| Compound | Symmetry | System | Theory | Remark | E_form [eV] |
|---|---|---|---|---|---|
| trigonal ordered Ga0.5Al0.5P | P3m1 | neutral P interstitial, 36-atom cell, chemical potentials of the pure elements | DFT-PBEsol | - | 2.6 |
| triclinic BiSb5Te9 | P1 | neutral Bi on the Sb site (site 4 of 5), 30-atom cell, chemical potentials of the pure elements | r2SCAN+rVV10 | doubtful: it includes the strain energy of another functional's geometry | -0.3 |
| orthorhombic Bi2O2S | Fmmm | neutral missing S atom, 25-atom cell, chemical potentials of the pure elements | DFT-r2SCAN | - | 3.1 |
| orthorhombic ordered Mg0.75Zn0.25S0.5Te0.5 | Cmm2 | neutral missing Te atom, 32-atom cell, chemical potentials of the pure elements | PET-OMat-S (machine-learned potential) | - | 3.0 |
| triclinic In6AlAs7 | P1 | neutral missing As atom (site 5 of 7), 28-atom cell, chemical potentials of the pure elements | SCAN | doubtful: it includes the strain energy of another functional's geometry | 2.6 |
| HfTa2NbC4 | P2/m | neutral Hf-on-Ta antisite (site 2 of 2), 32-atom cell, from the pure elements | PET-OMAD-S (machine-learned potential) | - | -0.7 |
| cubic Na2CdPb | F-43m | neutral missing Cd atom, 32-atom cell, chemical potentials of the pure elements | DFT-PBEsol | - | 0.6 |
| trigonal ordered Mg0.5Cd0.5S | P3m1 | neutral S interstitial, 36-atom cell, chemical potentials of the pure elements | PW91 | doubtful: it includes the strain energy of another functional's geometry | 1.9 |
| monoclinic Cd3SSe2 | Cm | neutral missing S atom (site 2 of 2), 24-atom cell, chemical potentials of the pure elements | DFT-PBEsol | - | 2.7 |
| orthorhombic RbThCuS3 | Cmcm | neutral H interstitial, 36-atom cell, chemical potentials of the pure elements | DFT-PBEsol | - | 1.7 |
| rhombohedral ordered Cd0.5Zn0.5SnO3 | R3 | neutral missing Cd atom, 40-atom cell, chemical potentials of the pure elements | SevenNet-0+D3(BJ) (machine-learned potential) | - | 4.8 |
| hexagonal CaGa2GeTe | P63mc | neutral Ga on the Te site, 30-atom cell, chemical potentials of the pure elements | DFT-PBEsol | doubtful: it includes the strain energy of another functional's geometry | 1.6 |
| triclinic ordered Ge0.625Si0.375 | P1 | neutral Si on the Ge site (site 7 of 10), 32-atom supercell, Si-rich conditions | SevenNet-l3i5 (machine-learned potential) | - | 0.0 |
| monoclinic ordered Al0.5Ga0.5N | Cm | neutral H interstitial, -1% biaxial (11-20) strain, 32-atom supercell, elemental reference states | r2SCAN+D4 | doubtful: it includes the strain energy of another functional's geometry | 3.5 |
| trigonal MoRu2Ir2Al4 | P3m1 | neutral missing Al atom (next to 1 Ir, 3 Mo and 6 Ru), 36-atom cell, chemical potentials of the pure elements | DFT-r2SCAN | - | 0.0 |
| rock-salt InN | Fm-3m | neutral H interstitial, 32-atom cell, In-rich | PET-MAD-S 1.6 (machine-learned potential) | - | 0.6 |
| HfZrTiN3 | Imm2 | neutral Ti-on-Hf antisite, 30-atom cell, from the pure elements | DFT-PBE | doubtful | 0.1 |
| hexagonal SrAgAs | P63/mmc | neutral F interstitial, 24-atom cell, chemical potentials of the pure elements | WC | doubtful: it includes the strain energy of another functional's geometry | -3.7 |
| LiBiF6 | R-3 | neutral Li vacancy, 32-atom cell, from the pure elements | SevenNet-0 (machine-learned potential) | - | 6.5 |
| trigonal Al3P2As | P3m1 | neutral P on the Al site (next to 4 P), 24-atom cell, chemical potentials of the pure elements | DFT-r2SCAN | doubtful: it includes the strain energy of another functional's geometry | 3.3 |
| InAlSbBi | R3m | neutral Al-on-Sb antisite, 28-atom cell, from the pure elements | PET-OMat-S+D3(BJ) (machine-learned potential) | - | 1.7 |
| Sb4SeTe5 | - | neutral Se-on-Te antisite (site 2 of 3) in a sheet, 20-atom cell, from the pure elements | MACE-MPA-0+D3(BJ) (machine-learned potential) | - | -0.3 |
| monoclinic ordered Ge0.5Si0.5O2 | P21/c | neutral missing Ge atom, 36-atom cell, chemical potentials of the pure elements | revTPSS | doubtful: it includes the strain energy of another functional's geometry | 11.3 |
| rhombohedral ordered Ge0.5Si0.5C | R3m | neutral Ge on the C site (next to 1 Ge and 3 Si), 28-atom cell, chemical potentials of the pure elements | DFT-PBEsol | - | 3.0 |
| cubic MnGa4 | Im-3m | neutral Ga on the Mn site, 30-atom supercell, Mn-rich conditions | SevenNet-0 (machine-learned potential) | - | 2.0 |
| monoclinic ordered Sn0.25Si0.75 | C2 | neutral missing Sn atom, 32-atom supercell, Si-rich conditions | DFT-r2SCAN | - | 2.7 |
| orthorhombic VMoB4 | Pmmm | neutral vanadium on the Mo site, 24-atom cell, chemical potentials of the pure elements | DFT-PBEsol | - | -1.4 |
| SrAg2 | Imma | neutral Sr vacancy, 24-atom cell, Ag-rich | MACE-MPA-0 (machine-learned potential) | - | 1.4 |
| orthorhombic TiTaNbC3 | Imm2 | neutral missing C atom (site 2 of 3), 30-atom cell, chemical potentials of the pure elements | DFT-r2SCAN | doubtful: it includes the strain energy of another functional's geometry | 0.7 |
| GaSb | P3m1 | neutral Ga-on-Sb antisite, 36-atom cell, Sb-rich | PET-OMAD-S+D3(BJ) (machine-learned potential) | - | 1.3 |
| monoclinic ZrTa2C3 | P2/m | neutral missing Ta atom (site 3 of 3), 24-atom cell, chemical potentials of the pure elements | SevenNet-l3i5 (machine-learned potential) | - | 5.4 |
| cubic AuLiZn2 | Fm-3m | neutral Au on the Li site, 32-atom cell, chemical potentials of the pure elements | PBE+D3(BJ) | doubtful: it includes the strain energy of another functional's geometry | 0.8 |